Simulation summary

r²SCAN predicts that the yttrium thorium nitride YTh2N2 (#164) has a largest atomic magnetic moment of 0.11 μB, a J_s of 0.11 T and a magnitude of the spin polarisation P at the Fermi energy of 11 %.
r2SCAN+U predicts that GeMoO4 (Cmmm) has a largest atomic magnetic moment of 1.07 μB and an E(lowest non-FM order) − E(FM) of -149 meV per magnetic atom.
r²SCAN predicts that the scandium cobalt silicide ScCoSi (#62) has a largest atomic magnetic moment of 0.58 μB, a J_s of 0.00 T, a magnitude of the spin polarisation P at the Fermi energy of 0.00 % and an E(lowest non-FM order) − E(FM) of -11 meV per magnetic atom.
r²SCAN predicts that KCo3Al6Si2 (P4mm) has a largest atomic magnetic moment of 0.61 μB, a J_s of 0.00 T, a magnitude of the spin polarisation P at the Fermi energy of 0.00 % and an E(lowest non-FM order) − E(FM) of -8 meV per magnetic atom.
r2SCAN+U+rVV10 gives Ni(NO3)2 (nickelous nitrate) (#148) (remark: the magnetic order is undecided) a largest atomic magnetic moment of 1.73 μB, a J_s of 0.24 T and an E(lowest non-FM order) − E(FM) of 0.0 meV per magnetic atom.
r2SCAN+rVV10 gives the potassium calcium antimonide KCa15Sb8 (#99) a largest atomic magnetic moment of 0.09 μB, a J_s of 0.02 T, a magnitude of the spin polarisation P at the Fermi energy of 97 % and an E(lowest non-FM order) − E(FM) of 32 meV per magnetic atom.
r2SCAN+rVV10 predicts that the barium copper oxide Ba2CuO3 (#71) has a largest atomic magnetic moment of 0.41 μB, a J_s of 0.00 T and an E(lowest non-FM order) − E(FM) of -50 meV per magnetic atom.
r2SCAN+rVV10 predicts that the copper rhenium bromide Cu2ReBr6 (#147) has a largest atomic magnetic moment of 1.84 μB, a J_s of 0.00 T and an E(lowest non-FM order) − E(FM) of -32 meV per magnetic atom.